Simulation summary

When Co3NiH4 (space group Pm-3m) is calculated with r2SCAN meta-GGA (remark: doubtful: it includes the strain energy of another functional's geometry), the formation energy per atom is 0.08 eV atom⁻¹.

We ran DFT (PBEsol) on HfSc5FeSb2 (space group Amm2) and found that its formation energy per atom is -0.57 eV atom⁻¹.

When a two-dimensional crystal of WVSe3S is calculated with PET-OMat-S (machine-learned potential), the formation energy per atom is -0.69 eV atom⁻¹.

We ran DFT (PBE) on Cs4TeSe5 (space group Cm) and found that its formation energy per atom is -0.85 eV atom⁻¹.